{"compound": "amorphous In-Ga-Zn-O (In:Ga:Zn = 2:1:1)", "system": "O atom (bonded to 4 In at 2.10 to 2.26 Å), defect-free, quenched sample 5", "method": "r2SCAN with semicore states", "remark": "such values missed their lab check; a learned potential made the glass; the sign means little, as η is near 1", "¹⁷O quadrupolar coupling constant C_Q [MHz]": 1.84}
{"compound": "amorphous In-Ga oxide (In:Ga = 1:5)", "system": "O atom (bonded to 3 Ga at 1.84 to 1.96 Å), defect-free, quenched sample 2", "method": "HSE06 on r2SCAN geometries", "remark": "such values missed their lab check; a learned potential made the glass", "¹⁷O quadrupolar coupling constant C_Q [MHz]": 6.26}
{"compound": "amorphous Ga2O3", "system": "O atom (bonded to 3 Ga; 3.72 Å from the defect) at an O vacancy holding one H (charge +1; as H on metal; the missing O was bonded to 3 Ga; nearest metals Ga at 1.7 Å, Ga at 1.8 Å, Ga at 2.4 Å, Ga at 3.0 Å and Ga at 3.1 Å)", "method": "HSE06 on r2SCAN geometries", "remark": "such values missed their lab check; a learned potential made the glass; includes a lasting rearrangement of the glass", "¹⁷O quadrupolar coupling constant C_Q [MHz]": 5.29}
{"compound": "amorphous InGaZnO4", "system": "O atom (bonded to 2 In, 1 Ga and 1 Zn at 1.86 to 2.27 Å), defect-free, quenched sample 1", "method": "LAK on r2SCAN geometries", "remark": "such values missed their lab check; a learned potential made the glass", "¹⁷O quadrupolar coupling constant C_Q [MHz]": 1.73}
{"compound": "amorphous In-Ga oxide (In:Ga = 1:1)", "system": "O atom (bonded to 1 In and 2 Ga; 3.58 Å from the defect) at an O vacancy holding one H (charge -1; as H on metal; the missing O was bonded to 3 In; nearest metals In at 1.7 Å, In at 1.9 Å, In at 2.4 Å, Ga at 3.4 Å and In at 3.4 Å)", "method": "LAK on r2SCAN geometries", "remark": "such values missed their lab check; a learned potential made the glass; metals trap two of the electrons, and in HSE06 such forms are almost never as stable as charge +1", "¹⁷O quadrupolar coupling constant C_Q [MHz]": -4.24}
{"compound": "amorphous In-Ga-Zn oxide (In:Ga:Zn = 1:2:1)", "system": "O atom (bonded to 2 Ga and 1 Zn at 1.84 to 1.97 Å), defect-free, quenched sample 2", "method": "DFT (r2SCAN)", "remark": "such values missed their lab check; a learned potential made the glass; the sign means little, as η is near 1", "¹⁷O quadrupolar coupling constant C_Q [MHz]": 5.49, "electric-field-gradient (EFG) asymmetry η": 0.90}
{"compound": "amorphous In-Ga-Zn-O (In:Ga:Zn = 3:2:1)", "system": "O atom (bonded to 2 In and 1 Ga; 2.83 Å from the defect) at an O vacancy holding one H (charge +1; as H on metal; the missing O was bonded to 3 In and 1 Ga; nearest metals In at 1.9 Å, In at 2.2 Å, In at 2.6 Å, Ga at 2.7 Å and In at 3.8 Å)", "method": "HSE06 on r2SCAN geometries", "remark": "such values missed their lab check; a learned potential made the glass", "¹⁷O quadrupolar coupling constant C_Q [MHz]": 5.59}
{"compound": "amorphous In-Ga oxide (In:Ga = 3:1)", "system": "O atom (bonded to 2 In and 1 Ga; 2.94 Å from the defect) at interstitial H (charge +1; as a hydroxyl; nearest metals In at 2.5 Å, In at 2.7 Å, In at 2.7 Å, In at 2.9 Å and In at 3.2 Å)", "method": "DFT (r2SCAN)", "remark": "such values missed their lab check; a learned potential made the glass", "¹⁷O quadrupolar coupling constant C_Q [MHz]": 5.53, "electric-field-gradient (EFG) asymmetry η": 0.42}
{"compound": "amorphous In-Ga-Zn-O (In:Ga:Zn = 2:1:2)", "system": "O atom (bonded to 3 In at 2.01 to 2.15 Å), defect-free, quenched sample 4", "method": "DFT (r2SCAN)", "remark": "such values missed their lab check; a learned potential made the glass", "¹⁷O quadrupolar coupling constant C_Q [MHz]": 4.63, "electric-field-gradient (EFG) asymmetry η": 0.49}
{"compound": "amorphous In-Ga-Zn-O (In:Ga:Zn = 5:1:6)", "system": "O atom (bonded to 1 In and 3 Zn; 3.46 Å from the defect) at an O vacancy (charge 0; the missing O was bonded to 2 In and 2 Zn; nearest metals In at 1.4 Å, Zn at 2.2 Å, Zn at 2.6 Å, Zn at 2.6 Å and In at 2.7 Å)", "method": "HSE06 on r2SCAN geometries", "remark": "such values missed their lab check; a learned potential made the glass", "¹⁷O quadrupolar coupling constant C_Q [MHz]": -1.24}
{"compound": "amorphous In-Ga-Zn-O (In:Ga:Zn = 2:3:1)", "system": "O atom (bonded to 3 In and 1 Ga at 2.00 to 2.26 Å), defect-free, quenched sample 1", "method": "r2SCAN with semicore states", "remark": "such values missed their lab check; a learned potential made the glass", "¹⁷O quadrupolar coupling constant C_Q [MHz]": -3.81}
{"compound": "amorphous In-Ga-Zn-O (In:Ga:Zn = 4:1:1)", "system": "O atom (bonded to 3 In and 1 Zn; 2.62 Å from the defect) at an O vacancy (charge 0; the missing O was bonded to 3 In and 1 Zn; nearest metals Zn at 1.9 Å, In at 2.0 Å, In at 2.1 Å, In at 2.3 Å and In at 3.7 Å)", "method": "DFT (r2SCAN)", "remark": "such values missed their lab check; a learned potential made the glass; it may ionize in a larger cell", "¹⁷O quadrupolar coupling constant C_Q [MHz]": 4.90, "electric-field-gradient (EFG) asymmetry η": 0.34}